Computed values

When the reaction cyclo[CH(SiCl2)CHCHCHCH]* → cyclo[CH(SiCl)CHCHCHCH]* + Cl* on Si-terminated ZrSi2(021) (axes c < a < b) is calculated with rev-vdW-DF2, the length of the breaking Si-Cl bond in the transition state is 2.64 Å, the modulus of the imaginary harmonic frequency of the transition structure on a rigid slab is 97 cm⁻¹, the q$_{Bader}$(ads) at the TS is -0.67 e and the zero-point energy correction to the forward activation energy is 0.00 eV. We ran rev-vdW-DF2 on SiCl$_3$OCH(CH$_2$N(CH$_3$)$_2$)(CH$_3$)(a) fragmentation to SiCl$_2$OCH(CH$_2$N(CH$_3$)$_2$)(CH$_3$)(a) + Cl(a) on (111)-oriented NiSi$_2$ with a terminating layer of Si and found that its length of the breaking Si-Cl bond in the transition state is 2.29 Å, its modulus of the imaginary harmonic frequency of the transition structure on a rigid slab is 75 cm⁻¹, its q$_{Bader}$(ads) at the TS is -0.51 e and its zero-point energy correction to the forward activation energy is -0.04 eV. When the decomposition of chemisorbed or physisorbed SiCl$_3$CH$_2$CHCH$_2$ to surface-bound SiCl$_2$CH$_2$CHCH$_2$ and Cl on Ni/Si-terminated NiSi(111) is calculated with rev-vdW-DF2, the length of the breaking Si-Cl bond in the transition state is 2.27 Å, the modulus of the imaginary harmonic frequency of the transition structure on a rigid slab is 100 cm⁻¹, the q$_{Bader}$(ads) at the TS is -1.35 e and the zero-point energy correction to the forward activation energy is -0.03 eV. When the decomposition of chemisorbed or physisorbed SiH$_2$Cl$_2$ to surface-bound SiH$_2$Cl and Cl on Co/Si-terminated CoSi(100) is calculated with rev-vdW-DF2 (remark: it probably has a faster way to split), the length of the breaking Si-Cl bond in the transition state is 2.92 Å, the modulus of the imaginary harmonic frequency of the transition structure on a rigid slab is 36 cm⁻¹, the q$_{Bader}$(ads) at the TS is -0.44 e and the zero-point energy correction to the forward activation energy is -0.01 eV. We ran rev-vdW-DF2 on the elementary step SiCl$_4$* + * → SiCl$_3$* + Cl* on Ru(0001) and found that its length of the breaking Si-Cl bond in the transition state is 2.39 Å, its modulus of the imaginary harmonic frequency of the transition structure on a rigid slab is 156 cm⁻¹, its q$_{Bader}$(ads) at the TS is -0.46 e and its zero-point energy correction to the forward activation energy is -0.04 eV. When the reaction SiCl3CH3* → SiCl2CH3* + Cl* on Ni-terminated δ-Ni2Si(100) (axes b < a < c) is calculated with rev-vdW-DF2, the length of the breaking Si-Cl bond in the transition state is 2.18 Å, the modulus of the imaginary harmonic frequency of the transition structure on a rigid slab is 78 cm⁻¹, the q$_{Bader}$(ads) at the TS is -0.17 e and the zero-point energy correction to the forward activation energy is -0.01 eV. When the dissociation of SiClN(C(CH$_3$)(NCH(CH$_3$)$_2$))(CH(CH$_3$)$_2$)* into SiN(C(CH$_3$)(NCH(CH$_3$)$_2$))(CH(CH$_3$)$_2$)* and Cl* on the Si-terminated CoSi$_2$(111) surface is calculated with rev-vdW-DF2 (remark: the saddle is mainly another motion than the bond's breaking), the length of the breaking Si-Cl bond in the transition state is 2.17 Å, the modulus of the imaginary harmonic frequency of the transition structure on a rigid slab is 25 cm⁻¹, the q$_{Bader}$(ads) at the TS is -0.29 e and the zero-point energy correction to the forward activation energy is -0.02 eV. We ran rev-vdW-DF2 on the reaction SiHCl* → SiH* + Cl* on Si-terminated C49-TiSi2(021) (axes a < c < b) and found that its length of the breaking Si-Cl bond in the transition state is 2.50 Å, its modulus of the imaginary harmonic frequency of the transition structure on a rigid slab is 103 cm⁻¹, its q$_{Bader}$(ads) at the TS is -0.46 e and its zero-point energy correction to the forward activation energy is -0.03 eV. When SiClCH3* → SiCH3* + Cl* on the Si-terminated tetragonal WSi2(112) surface is calculated with rev-vdW-DF2, the length of the breaking Si-Cl bond in the transition state is 2.28 Å, the modulus of the imaginary harmonic frequency of the transition structure on a rigid slab is 66 cm⁻¹, the q$_{Bader}$(ads) at the TS is -0.16 e and the zero-point energy correction to the forward activation energy is -0.01 eV. We ran rev-vdW-DF2 on dissociation of adsorbed SiClOH into SiOH* and Cl* on Si-terminated Mo$_3$Si(110) and found that its length of the breaking Si-Cl bond in the transition state is 2.99 Å, its modulus of the imaginary harmonic frequency of the transition structure on a rigid slab is 133 cm⁻¹, its q$_{Bader}$(ads) at the TS is -0.47 e and its zero-point energy correction to the forward activation energy is -0.04 eV. When the reaction cyclo[CH(SiCl2)CHCHCHCH]* → cyclo[CH(SiCl)CHCHCHCH]* + Cl* on Si-terminated IrSi(011) (axes b < a < c) is calculated with rev-vdW-DF2, the length of the breaking Si-Cl bond in the transition state is 2.85 Å, the modulus of the imaginary harmonic frequency of the transition structure on a rigid slab is 58 cm⁻¹, the q$_{Bader}$(ads) at the TS is -1.18 e and the zero-point energy correction to the forward activation energy is -0.03 eV. When dissociation of adsorbed SiCl$_3$N(CH$_3$)$_2$ into SiCl$_2$N(CH$_3$)$_2$* and Cl* on Si-terminated TaSi$_2$(10$\bar{1}$2) is calculated with rev-vdW-DF2, the length of the breaking Si-Cl bond in the transition state is 2.15 Å, the modulus of the imaginary harmonic frequency of the transition structure on a rigid slab is 55 cm⁻¹, the q$_{Bader}$(ads) at the TS is -0.46 e and the zero-point energy correction to the forward activation energy is -0.01 eV. When SiBrCl$_3$* → SiBrCl$_2$* + Cl* on Si-terminated TiSi(210) (b < c < a) is calculated with rev-vdW-DF2, the length of the breaking Si-Cl bond in the transition state is 2.12 Å, the modulus of the imaginary harmonic frequency of the transition structure on a rigid slab is 89 cm⁻¹, the q$_{Bader}$(ads) at the TS is -0.20 e and the zero-point energy correction to the forward activation energy is -0.02 eV. We ran rev-vdW-DF2 on the surface reaction SiCl* + H* → HCl* + Si* on the Si-terminated tetragonal MoSi$_2$(112) surface (remark: the surface itself rearranges) and found that its length of the breaking Si-Cl bond in the transition state is 2.88 Å, its TS Cl···H distance (bond formation) is 1.61 Å, its modulus of the imaginary harmonic frequency of the transition structure on a rigid slab is 663 cm⁻¹, its q$_{Bader}$(ads) at the TS is -0.30 e and its zero-point energy correction to the forward activation energy is -0.11 eV. We ran rev-vdW-DF2 on dissociation of adsorbed SiCl$_4$ into SiCl$_3$* and Cl* on Si-terminated NbSi$_2$(10$\bar{1}$2) and found that its length of the breaking Si-Cl bond in the transition state is 2.17 Å, its modulus of the imaginary harmonic frequency of the transition structure on a rigid slab is 85 cm⁻¹, its q$_{Bader}$(ads) at the TS is -0.28 e and its zero-point energy correction to the forward activation energy is -0.02 eV. When the formation of SiCl$_2$N(C(CH$_3$)(NCH$_3$))(CH$_3$)* and Cl* from SiCl$_3$N(C(CH$_3$)(NCH$_3$))(CH$_3$)* on the Si-terminated (011) facet of RhSi in the MnP structure (indexed with b < a < c) is calculated with rev-vdW-DF2 (remark: the saddle is mainly another motion than the bond's breaking), the length of the breaking Si-Cl bond in the transition state is 2.09 Å, the modulus of the imaginary harmonic frequency of the transition structure on a rigid slab is 89 cm⁻¹, the q$_{Bader}$(ads) at the TS is -0.37 e and the zero-point energy correction to the forward activation energy is -0.04 eV.